[HISS] monoclinic ZrO2, substitutional Se on the O site, on the O site with 3 Zr neighbours at a mean 2.09 Å, net spin 0 μB at charge +2 and 1 μB at charge +1, in a metastable form at charge +2 (remark: it has rearranged away from the named sites; one charge is never the lowest (negative U); this method missed its lab check): transition level above valence band (+2/+1) = 3.29 eV, transition level below conduction band (+2/+1) = 2.85 eV
[CCSD(T)//ωB97X-D3(BJ)] gas-phase reaction Si(CH3)2(NH2)2 + NH3 → Si(CH3)(NH2)3 + CH4: reaction enthalpy at 298 K = -69.9 kJ/mol
[r2SCAN-D4//ωB97X-D3(BJ)] gas-phase dissociative ionization e⁻ + NbF5(NCMe) → NbF5 + MeCN⁺ + 2 e⁻, NCMe: acetonitrile (remark: not checked against measurements): thermochemical threshold energy at 0 K = 12.52 eV
[r2SCAN with semicore states] amorphous In-Ga oxide (In:Ga = 3:1), O atom (bonded to 4 In at 2.02 to 2.24 Å), defect-free, quenched sample 6 (remark: such values missed their lab check; a learned potential made the glass): quadrupole coupling C_Q of ¹⁷O = -2.33 MHz
[DFT-r2SCAN] N at the O site near the Al0.25Ga0.75N(0001) interface with Al2O3 on top, 1.0 Å into the amorphous Al2O3 from interface 1, the Ga face, (0001), of Al0.25Ga0.75N against Al2O3, at a site bonded to 2 Al + 1 Ga, Fermi level at the VBM of Al0.25Ga0.75N, against N2 molecules and O2 molecules (remark: one site in one model; a nearby site is lower; a lower state of another sort isn't counted; includes a wider rearrangement of the stack; not converged with the cell's size; not checked against measurements): formation energy (charge +3) = 3.56 eV
[harmonic transition-state theory on rev-vdW-DF2] the reaction Al(N(CH3)2)(dmap)* → Al(N(CH3)2)* + dmap* on Al/Cu-terminated η2-CuAl(001) (axes b < c < a), dmap: 1-dimethylamino-2-propoxide (remark: this method missed its lab check on barriers): log10 of the forward rate constant in s⁻¹ (200 °C) = -5.0, log10 of the forward rate constant in s⁻¹ (300 °C) = -1.6, log10 of the forward rate constant in s⁻¹ (400 °C) = 0.8, log10 of the backward rate constant in s⁻¹ (300 °C, per site at unit coverages) = 1.3
[DFT-r2SCAN] GaN, substitutional Ge on the Ga site next to substitutional Cd on the Ga site, charge 0: Bader charge of Ga (mean over 4 atoms 4.2 Å from the defect's centre) = 1.62 e, Bader charge of Ga (mean over 2 atoms 4.8 Å from the defect's centre) = 1.62 e
[DFT-r2SCAN] gallium zinc oxide (amorphous, 1 Ga per 5 Zn), Zn atom (bonded to 4 O; 2.63 Å from the defect) at interstitial H (charge +1; as a hydroxyl; nearest metals Zn at 2.4 Å, Zn at 2.5 Å, Zn at 2.5 Å, Zn at 2.6 Å and Zn at 2.6 Å) (remark: not checked against measurements; a learned potential made the glass; without the cell's charged background, about 0.2 eV higher per unit of positive charge; with the core hole its sign may differ): initial-state Zn 1s binding-energy shift (relative to its element's mean in the defect-free film) = 0.13 eV, initial-state Zn 1s binding-energy shift (relative to the same atom without the defect) = -0.20 eV
[rev-vdW-DF2] 3-atom Bi cluster on the β-Si3N4(10-10) surface with NH2 and NH groups at 4.5 and 4.5 per nm², respectively, lowest form found, unreacted with the surface (remark: the same calculation in r2SCAN+rVV10 missed its lab check; may include a change of the surface itself): energy to detach one atom as an isolated adatom = 2.27 eV
[r2SCAN on HSE06 geometries] C (Fd-3m), Os on C's site, charge +1, spin 1/2, about D2d symmetry, nucleus: C with 4 C at 1.52 to 1.56 Å, 2.58 Å from the atom with the most spin, mean of 4 alike (remark: another electronic state than HSE06's): net spin on the atom (in its Voronoi cell) = 0.001 electrons
[DFT-HSE06] rutile TiO2 (P42/mnm), Pd on Ti's site, charge -1, spin 1/2, about D2h symmetry, nucleus: O with 2 Ti at 1.86 to 1.87 Å and 1 Pd at 2.11 Å, 2.11 Å from the atom with the most spin, mean of 2 alike: principal ¹⁷O hyperfine value (smallest in size) = -84.6 MHz, principal ¹⁷O hyperfine value (middle in size) = -84.9 MHz, principal ¹⁷O hyperfine value (largest in size) = -115 MHz, core-polarization part of the isotropic ¹⁷O hyperfine coupling = 7.25 MHz
[r2SCAN+rVV10] ferroelectric o-phase (Pca21) ZrO2 (001) layer between two grounded Mo (110) contacts, 8 cation planes thick, bcc Mo strained to fit the film, abrupt single-domain model, polarization counted from cubic fluorite, with 1/2 O added and 1/2 H added for each outermost cation at its top interface, polarized toward the top interface (remark: not checked against measurements): shift of the top interface's electron barrier from the stoichiometric interface's = -0.06 eV
[r2SCAN-D4//ωB97X-D3(BJ)] gas-phase silylation Rh(hfac)(CO)2 + SiHCl3 → Rh(SiCl3)(CO)2 + Hhfac, Hhfac: hexafluoroacetylacetone (enol), hfac: hexafluoroacetylacetonate (remark: not checked against measurements; an atom bridges the metal and another atom in the product): reaction enthalpy at 298 K = 102.8 kJ/mol
[rev-vdW-DF2] hydroxylated monoclinic HfO2(-111), with 2.3 terminal OH and 2.3 bridging OH per nm², band of the antisymmetric C-H stretch of CH2 bonded to two C (one mode per cell) at the reacting site after the step O-H* + Ru(EtCp)(dmpd) → O-Ru(EtCp)* + Hdmpd (dmpd = 2,4-dimethylpentadienyl), 1.3 nm² cell (remark: such values missed their lab check in r2SCAN+rVV10; the product may have lower forms): harmonic wavenumber = 2953 cm-1
[r2SCAN+rVV10] (10-10) α-quartz SiO2 bearing 7.6 vicinal OH groups per nm², etch step (*O)2SiF2 + Cl2(g) → (*O)SiClF2 + *OCl (Cl2 breaking the Si-O back bond; once the site has reacted with 1 HF), 1.31 nm² cell (remark: so low a frequency is only rough): lower bound on the transition state's imaginary frequency = 110 cm-1
[ωB97M-V/SMD//B3LYP-D4 with no outer waters] neutral complex [Sc(C2H5O7P2)(H2O)4] in water, pentagonal bipyramidal, singlet, ligand bound by 3 phosphoryl O, protonated at alcohol O and phosphoryl O; ligand, in any protonation state: 1-hydroxyethane-1,1-diphosphonate: lowest Wiberg bond order from Sc to the ligand's phosphoryl O = 0.40, highest Wiberg bond order from Sc to the ligand's phosphoryl O = 0.52, lowest Wiberg bond order from Sc to water = 0.29, highest Wiberg bond order from Sc to water = 0.33
[HSE06-D3(BJ)//r2SCAN+rVV10] bare wurtzite ZnO(10-10), reaction NH3 → NH2* + H* (dissociative adsorption), 1.34 nm² cell (remark: not checked against measurements): adsorption energy before reaction (negative if bound) = -1.41 eV, reaction energy (from the separated reactants to the product) = -0.65 eV, reaction energy (from the separated reactants to the product, at the best site found) = -1.19 eV
[DFT-r2SCAN] an O vacancy near the interface of amorphous Y2O3 on amorphous SiO2, 4.3 Å into the amorphous Y2O3 from interface 1, at a site bonded to 3 Y (remark: one site in one model; a lower structure may be missing; the same calculation in HSE06 missed its lab check): transition level above valence band of amorphous Y2O3 (+2/+1) = 2.98 eV
[optB88-vdW//rev-vdW-DF2] reaction N2H4* → 2 NH2* on Ru(10-15) precovered with 1.2 chd per nm², 1.69 nm² cell, chd: 1,3-cyclohexadiene (remark: not checked against measurements): reaction energy (each species adsorbed separately) = -2.53 eV
[PBEsol on HSE06 geometries] A-La2O3, substitutional Cu on the La site, charge +1, spin 1/2, about C1 symmetry, nucleus: Cu with 4 O at 1.84 to 1.88 Å and 2 La at 3.21 Å, part of the defect, 3.65 Å from the atom with the most spin (remark: not checked against measurements; a lower, rearranged state exists): quadrupole coupling eQVzz/h of ⁶³Cu = 53.0 MHz
[DFT-r2SCAN] a P vacancy with added F near the interface of pseudomorphic In0.5Ga0.5As on InP(001), 2.3 Å into the InP from interface 1 (remark: one site in one model; includes a wider rearrangement of the stack; not checked against measurements): binding energy (positive if bound) relative to interstitial F 6.4 Å into the InP (Fermi level at mid-gap of In0.5Ga0.5As) = 1.54 eV, binding energy (positive if bound) relative to interstitial F 6.4 Å into the InP (Fermi level at the CBM of In0.5Ga0.5As) = 1.54 eV
[rev-vdW-DF2 with spin-orbit coupling] bilayer of GaSe-type GaInSe2 (Se-In-Ga-Se from the bottom) on SnSe2 in AbC AbbA stacking, sites lettered from the bottom, anions in capitals, strained to a common lattice (remark: not checked against measurements): valence band maximum relative to the vacuum above (at 0.25 of the way from Γ to K) = -5.754 eV, share of the valence band maximum on layer 1 from the bottom = 31 %, share of the valence band maximum on layer 2 from the bottom = 69 %, conduction band minimum relative to the vacuum above (at M) = -5.178 eV, share of the conduction band minimum on layer 1 from the bottom = 95 %, share of the conduction band minimum on layer 2 from the bottom = 5 %
[DFT-r2SCAN] hexagonal GaN (P63mc) with Sn substituting for 2.78% of the N atoms (1.2×10²¹ cm⁻³), periodic array of neutral dopants, at the undoped r2SCAN lattice, site symmetry 3m (remark: not checked against measurements): mean nearest-neighbor distance of Sn = 2.350 Å, shortest nearest-neighbor distance of Sn = 2.337 Å, longest nearest-neighbor distance of Sn = 2.354 Å, displacement of Sn from the lattice site = 0.12 Å, magnetic moment per dopant = 0.80 μB, mean nearest-neighbor distance of the replaced atom in the undoped host = 1.948 Å
[rev-vdW-DF2] bare Rh(111) surface, ordered monolayer of the sulfonic acid C18H38O3S (R-SO3H → RSO3* + ½ H2, R = octadecyl), 4.02 molecules per nm², 1 per cell (remark: this kind of calculation missed its lab check): monolayer thickness (from the uncoated surface's top atom to the molecules', not counting H) = 19.4 Å